DFT results

compound  system  method  remark  gas-phase electronic term ΔE‡_gas of the Gibbs energy of activation at 25 °C [kJ/mol]  contribution of implicit solvation to the free energy of activation at 25 °C [kJ/mol]  ΔZPVE term in ΔG‡ (25 °C) [kJ/mol]  thermal correction to ΔH‡ at 25 °C (ZPE not included) [kJ/mol]  -TΔS term in the Gibbs free energy barrier at 25 °C [kJ/mol]
wet-chemical oxidation of the germanium–silicon bond in GeH₂F–SiH₃ (SiGe cluster model) by aqueous peracetic acid  3 further explicit waters, etchant at 1 mol/L, multistep oxidation  ωB97M-V/SMD//B3LYP-D4  this method missed its lab check; ωB97M-V's barriers for Ge and SiGe are far above those from measured etch rates  27.6  10.5  1.2  -1.1  53.5